Task: estimate the ωB97M-V//ωB97X-D3(BJ) result for the gas-phase dissociative ionization e⁻ + ZrCl3(NHMe) → ZrCl3⁺ + NHMe + 2 e⁻ (remark: not checked against measurements).
Answer: thermochemical threshold energy at 0 K 11.89 eV

Task: estimate the HSE06 ΔSCF on r²SCAN geometries result for an O atom (neighbours Ga at 1.85 Å (which has 3 O), Ga at 1.87 Å (5 O), Zn at 1.90 Å (4 O); 2.91 Å from the defect) at interstitial H (charge -1; as H on metal; nearest metals Ga at 1.5 Å, In at 3.0 Å, Ga at 3.2 Å, Ga at 3.4 Å and Ga at 3.5 Å) in amorphous InGaZnO4 of low density (4.75 g/cm³) (remark: not checked against measurements; a learned potential made the glass; usually not the lowest form at this charge; without the cell's charged background, about 0.2 eV higher per unit of positive charge).
Answer: core-level O 1s binding-energy shift (relative to its element's mean in the defect-free film) -0.44 eV

Task: estimate the HSE06 result for a vacancy of W beside a vacancy of Se in free-standing monolayer 2H-WSe2 (remark: a charge is only barely stable).
Answer: highest stable charge 1 e and lowest stable charge -2 e

Q: What does transition-state theory on r²SCAN+rVV10 give for the reaction Si-CH3 + H2S → Si-SH + CH4 of one molecule with one Si-CH3 bond in organosilicate glass (SiCOH) with two methyl groups to three Si (modelled as Si27C18O45H54) (at one 1.84 Å bond picked for a low transition state, with the attacked Si bonded to 3 O and 1 C, and the leaving C to 3 H and 1 Si at angles of 109°, 112° and 112° to the bond) (remark: not checked against measurements; the glass is a bond-switching model; no tunnelling or back reaction)?
A: The log10 of the prefactor in s⁻¹ (including the zero-point term, 900 °C) is 11.9.

Task: estimate the rev-vdW-DF2 result for the Ru_Si defect 2.6 Å beneath the Si-terminated MnP-type RhSi(011) surface (indices refer to a cell with b < a < c) (remark: this method missed its lab check on pure metals).
Answer: substitution energy (Ru taken from solid Ru, Si returned to solid Si) 3.78 eV and segregation energy (from the like site 4.2 Å deep, negative if this site is favored) -0.18 eV

Task: estimate the CCSD(T)//PBE0-D3(BJ) result for the gas-phase reaction GaH2Et → GaH + C2H6 (remark: not checked against measurements).
Answer: activation enthalpy at 298 K (one step) 221.4 kJ/mol

Task: estimate the HSE06 ΔSCF on r²SCAN+rVV10 geometries result for an O atom (bonded to C, and to Al of the surface) of intact adsorbed EtCOOH on amorphous Al2O3 with 7.2 OH per nm² (coverage 0.90 per nm²) (remark: one small patch, and a learned potential made the glass; the surface is metastable, as it has a lower form).
Answer: core-level O 1s binding energy (from the vacuum level of the adsorbate-free surface, calibrated to one measured line) 538.12 eV and core-level O 1s binding-energy shift (relative to the substrate's own line) 2.13 eV

Task: estimate the rev-vdW-DF2 result for dissociation of adsorbed N2H4 into 2 adsorbed NH2 on Ru(0001) at an O precoverage of 11.8 nm⁻² (surface cell area 1.02 nm²) (remark: this method missed its lab check on clean surfaces' barriers; the layer rearranges into a higher form than its reference, and a lower one may exist).
Answer: activation barrier from the adsorbed reactant 0.97 eV, reverse activation barrier from the separately adsorbed products 1.82 eV and energy of the transition state less that on the clean surface, both relative to the gas 0.95 eV

Q: What does ωB97M-V//ωB97X-D3(BJ) give for the gas-phase dissociative electron attachment e⁻ + CF3CHFCF3 → i-C3F7 + H⁻ (parent molecule: 1,1,1,2,3,3,3-heptafluoropropane) (remark: not checked against measurements)?
A: The thermochemical threshold energy at 0 K is 3.56 eV.

Task: estimate the r2SCAN result for (10-10) cleavage with H occupying interstitial sites on the fracture plane in AlN (P63mc) (wurtzite structure, 6.47 H per nm² or 1 per primitive cell of the plane, neutral cell, cut between atomic planes 1.79 Å apart, with Al and N outermost on both sides, with H in the crystal before cleaving).
Answer: Bader charge of H -0.26 e, shortest H-Al distance 1.947 Å, magnetic moment of H 0.30 μB and expansion normal to the sheet 0.06 Å

Q: What does PBE0-D3(BJ) give for the gas-phase reaction GeCl4(CO) → GeCl4 + CO (remark: not checked against measurements; a ligand is only loosely held)?
A: The bond dissociation enthalpy at 298 K is 3.0 kJ/mol and the reaction entropy at 298 K and 1 bar is 81 J/(mol K).

Q: What does r2SCAN give for beta-Ga2O3 (C2/m) containing 1.6×10²¹ tungsten atoms per cubic centimeter in place of 4.17% of its gallium atoms (periodic neutral impurity centers of C_1h symmetry, 6 O in the first coordination shell, pristine r2SCAN lattice vectors, non-SOC calculation) (remark: not checked against measurements; dopant states pin the Fermi level, so the carrier count is an estimate)?
A: The shift on doping of the lowest level into which the conduction band edge splits (majority spin) is -0.185 eV, the spectral weight of the lowest level into which the conduction band edge splits (majority spin) is 16 %, the shift on doping of the second-lowest level into which the conduction band edge splits (majority spin) is 0.102 eV and the spectral weight of the second-lowest level into which the conduction band edge splits (majority spin) is 80 %.